Simulation summary

- non-crystalline SiO$_2$ with 1 mol of OH per 6 mol of Si (simulation cell Si$_{36}$O$_{75}$H$_6$), one HCl molecule, at the bottleneck of one simulation cell, within a ring of 10 Si and 10 O, centered 0.68 Å from the nearest atom of the unperturbed glass, shortest contact H···O 1.56 Å: r2SCAN+rVV10 (remark: the glass is a bond-switching model; the top is approximate, as no saddle converged) length of the activated jump 6.3 Å, largest net host-atom displacement for the hop across the barrier 0.4 Å, single-hop migration barrier from the shallower site (coarser settings) 1.60 eV, migration energy E$_m$ for that individual jump from its deeper side, computed with coarser settings 1.75 eV
- diffusion of the Si vacancy along the (101) twin boundary in MnP-type NiSi: PBEsol (remark: not checked against measurements) energy barrier to migration along [010] 0.82 eV, energy barrier to migration along [$\bar{1}$01] 0.84 eV, minimum migration barrier over directions, relative to the bulk value -0.14 eV, migration barrier in the easiest direction minus the bulk's, plus the segregation energy -0.02 eV
- aqueous cleavage of the Si-O bond of Si(CH3)2-O in the ring Si(CH3)2O(SiH2O)2 (a cluster model of a low-k organosilicate) by F⁻, plus 3 explicit H2O, etchant conc. 1 M, proceeding associatively: ωB97M-V/C-PCM//B3LYP-D4 (remark: this method missed its lab check) ΔG‡(25 °C, largest rise from reactants or any earlier minimum) 62.4 kJ mol⁻¹, log10 of the per-bond transition state theory rate in s⁻¹ at 25 °C in 1 M etchant 1.9
- a-Si$_3$N$_4$ (4.3 NH$_2$/nm², 4.3 NH/nm²) after the reaction N-H* + MoCl$_5$ → N-MoCl$_4$* + HCl, reaction MoCl4* + H2 → MoHCl3* + HCl, supercell area 1.16 nm², p$_{gas}$ = 10 Pa: transition-state theory on HSE06-D3(BJ)//r2SCAN+rVV10 (remark: not checked against measurements; its edge-sharing tetrahedra may be unusually reactive; one patch of a glass that a learned potential made; the precursor's own reaction is doubtful; the slab has a lower form) Arrhenius activation energy of the reaction from the adsorbed state at 250 °C 1.00 eV, log k (base 10, k in s⁻¹) for the surface reaction from the adsorbed state at 250 °C 0.0, decadic logarithm of the reaction probability per incident molecule at 250 °C -12.5
- atomic Cl adsorbed on Al-terminated θ-CuAl2(001) precovered with 10.9 N per nm², surface cell area 1.46 nm²: rev-vdW-DF2 (remark: this method missed its lab check on clean surfaces; the surface itself rearranges; may include a further rebuilding of the surface) adsorption energy, with more negative values meaning stronger binding -3.86 eV, weakening of adsorption relative to the clean surface (positive if weaker) 0.04 eV
- amorphous SiO$_2$ with a methylated surface, used as a model of SiOCH, having 2.8 Si-CH$_3$ and 1.4 OH per square nanometer, B2H6 adsorbed, 1.45 nm² supercell: optB88-vdW//r2SCAN+rVV10 (remark: not checked against measurements; one patch of a glass that a learned potential made; the slab may have a lower form) molecular ΔE$_{ads}$ (negative for binding) -0.55 eV
- OCHNCH(O)CO* dissociation to OCHNCHCO* + O* at the (111) surface of copper: rev-vdW-DF2 C-O bond length in the transition state (breaking bond) 1.96 Å, rigid-slab imaginary frequency at the first-order saddle point, given as a positive number 328 cm-1, net atomic Bader charges summed over the adsorbate in the transition state -1.60 e, zero-point energy contribution to the forward activation barrier -0.06 eV
- amorphous 3:2:1 indium-gallium-zinc oxide, O atom (bonded to 4 In at 2.06 to 2.54 Å), melt-quench model no. 2, without defects: LAK on r2SCAN geometries (remark: such values missed their lab check; a learned potential made the glass) ¹⁷O quadrupolar coupling constant C_Q 2.28 MHz
- the aqueous oxidation of the Ge-Ge bond of GeH2F-GeH3 (a cluster model of germanium) by H2O2, 3 further explicit waters, etchant at 1 mol/L, multistep oxidation: LC-ωPBE-D3(BJ)/SMD//B3LYP-D4 (remark: this method missed its lab check) Gibbs energy change ΔG for forming the prereaction complex from the separated reactants at 25 °C 27.2 kJ mol⁻¹, Gibbs free energy of the intermediate (adduct) relative to the separated reactants at 25 °C 69.9 kJ mol⁻¹, Gibbs energy of the second transition state relative to the separated reactants (2 Ge-O bonds form, Ge-Ge breaks and O-O breaks, 25 °C) 152.5 kJ/mol, Gibbs free energy of the product complex relative to the separated reactants at 25 °C -342.3 kJ mol⁻¹
- reaction MoI* + H* → Mo* + HI* on Mo/N-terminated β-Mo2N(001): r2SCAN+rVV10//rev-vdW-DF2 (remark: this method puts whole depositions too far uphill) reaction energy at infinite separation of the adsorbed species 2.53 eV
- antipolar orthorhombic (Pbca) Hf$_{0.5}$Zr$_{0.5}$O$_2$ co-doped with 3.12 cat.% Gd and 3.12 cat.% Ta, relaxed lattice parameters and positions (zero stress), one Hf$_{15}$Zr$_{15}$GdTaO$_{64}$ SQS, no configurational averaging: r2SCAN+rVV10 (remark: not checked against measurements) smallest of the three pseudocubic lattice parameters 5.019 Å, length of the middle pseudocubic axis 5.073 Å, largest of the three pseudocubic cell lengths 5.244 Å
- gaseous Mn(OAc)2⁻, septet, anion of: bis(acetato)manganese: ωB97X-D3(BJ) (remark: a ground state's spin is unsure) Mn Hirshfeld charge 0.03 e, Hirshfeld charge on each acetato ligand -0.51 e, Hirshfeld ρ$_s$(Mn) 5.67, Hirshfeld spin population on each acetato ligand 0.17
- gaseous AuMe(N2)⁺, doublet, cation of: (dinitrogen)(methyl)gold: ωB97X-D3(BJ) zero-point energy 1.146 eV, smallest harmonic wavenumber 82 cm-1, max. harmonic vib. freq. 3192 cm-1
- amorphous 1:2:1 indium-gallium-zinc oxide, O atom (bonded to 2 In and 2 Ga; 2.57 Å from the defect) at an O vacancy (charge 0; the missing O was bonded to 3 In and 1 Ga; nearest metals In at 1.3 Å, Ga at 2.0 Å, In at 2.4 Å, In at 2.5 Å and Zn at 3.1 Å): r2SCAN (remark: such values missed their lab check; a learned potential made the glass) ¹⁷O quadrupolar coupling constant C_Q 1.93 MHz, EFG tensor asymmetry 0.19
- alpha-Al2O3 (R-3c): rev-vdW-DF2 (remark: on a k-mesh that can miss the band edges) computed band gap 6.07 eV [experiment: band gap 9.0 eV (sapphire)]
- a bilayer of H-WSTe (S-W-Te from the bottom) on WSe2 in AbA AcA stacking, sites lettered from the bottom, anions in capitals, strained to a common lattice: rev-vdW-DF2 (remark: not checked against measurements) dipole potential step (upper vacuum relative to lower vacuum) 1357.9 mV
- gaseous GeCl2(NEt2), name: dichloro(diethylamido)germanium: ωB97M-V without VV10//ωB97X-D3(BJ) (remark: not checked against measurements) electronic contribution to the mean static polarizability 18.8 Å3
- amorphous In-Ga-Zn oxide (In:Ga:Zn = 1:3:6), O atom (neighbours Zn at 1.88 Å (which has 4 O), Zn at 1.99 Å (4 O), Zn at 2.03 Å (4 O), Zn at 2.09 Å (4 O); 3.8 Å from the defect) at an O vacancy (charge 0; the missing O was bonded to 2 Ga and 2 Zn; nearest metals Ga at 1.4 Å, Ga at 1.6 Å, Zn at 2.1 Å, Zn at 2.5 Å and Zn at 3.3 Å): r2SCAN (remark: not checked against measurements; a learned potential made the glass; with the core hole its sign may differ) ΔE$_B$(O 1s, initial state) with respect to the pristine-film O average -0.23 eV, initial-state chemical shift of the O 1s XPS binding energy from the same atom's defect-free value -0.40 eV
- amorphous Ga-Zn oxide (Ga:Zn = 1:2), Zn atom (bonded to 4 O; 3.76 Å from the defect) at an O vacancy holding one H (charge +1; as H on metal; the missing O was bonded to 2 Ga and 1 Zn; nearest metals Ga at 1.8 Å, Zn at 1.9 Å, Zn at 2.5 Å, Ga at 3.2 Å and Zn at 3.6 Å): r2SCAN (remark: not checked against measurements; a learned potential made the glass; includes a lasting rearrangement of the glass; without the cell's charged background, about 0.2 eV higher per unit of positive charge; with the core hole its sign may differ) ΔE$_B$(Zn 1s, initial state) with respect to the pristine-film Zn average 0.12 eV, initial-state chemical shift of the Zn 1s XPS binding energy from the same atom's defect-free value 0.15 eV
- an isolated pair of neutral B and Ag atoms, lowest electronic state found, the interaction energy over the bare nuclei's repulsion: scalar-relativistic r2SCAN (remark: not checked against measurements) interatomic screening function at 0.9 Å separation 0.0152, interatomic screening function at 1 Å separation 0.0101, interatomic screening function at 1.1 Å separation 0.00662, interatomic screening function at 1.2 Å separation 0.00425, interatomic screening function at 1.3 Å separation 0.00258, interatomic screening function at 1.4 Å separation 0.00137
- gaseous Ga2(dmae)2Cl4 in the saturated vapor over solid Ga2(dmae)2Cl4, molecular crystal, space group P21/c, Z = 2 in the primitive cell: r2SCAN+rVV10//rev-vdW-DF2 (remark: the same calculation in rev-vdW-DF2 missed its lab check on differences between like compounds; melting and decomposition are ignored) mole fraction at the temperature giving a vapor pressure of 1 Torr 0.69
- an isolated pair of neutral Ne and Se atoms, lowest electronic state found, relative to the separate atoms: scalar-relativistic CCSD(T) (remark: not checked against measurements) interatomic potential energy U(r) at r = 0.45 Å 938.7 eV, interatomic potential energy U(r) at r = 0.5 Å 696.3 eV, interatomic potential energy U(r) at r = 0.6 Å 408.9 eV, interatomic potential energy U(r) at r = 0.7 Å 244.4 eV, interatomic potential energy U(r) at r = 0.8 Å 144.1 eV, interatomic potential energy U(r) at r = 0.9 Å 85.53 eV
- a shorted capacitor of polar (Pca21) HfO2 (001) between TaN(001) electrodes, 8 cation planes thick, rock-salt TaN strained to fit the film, abrupt single-domain model, polarization counted from cubic fluorite: TASK on r2SCAN+rVV10 geometries (remark: the same calculation in HSE06 missed its lab check; the electrode is strained by up to 6.4%; an electrode reconstructed) φ$_{Bn}$ at the interface where P points from the electrode into the film 2.24 eV, Schottky barrier for electrons Φ$_{Bn}$ (P toward the contact) 1.41 eV, Schottky barrier for holes Φ$_{Bp}$ (P away from the contact) 3.57 eV, Schottky barrier for holes Φ$_{Bp}$ (P toward the contact) 4.40 eV
- non-crystalline InGaZnO$_4$ formed by cooling at 270 kelvin per picosecond, O atom (bonded to 2 In and 1 Zn; 3.24 Å from the defect) at interstitial H (charge -1; as H on metal; nearest metals Zn at 1.6 Å, In at 2.1 Å, Ga at 2.3 Å, Ga at 2.9 Å and Ga at 3.0 Å): r2SCAN (remark: not checked against measurements; a learned potential made the glass; usually not the lowest form at this charge; without the cell's charged background, about 0.2 eV higher per unit of positive charge; with the core hole its sign may differ) ΔE$_B$(O 1s, initial state) with respect to the pristine-film O average -0.13 eV, initial-state chemical shift of the O 1s XPS binding energy from the same atom's defect-free value -0.11 eV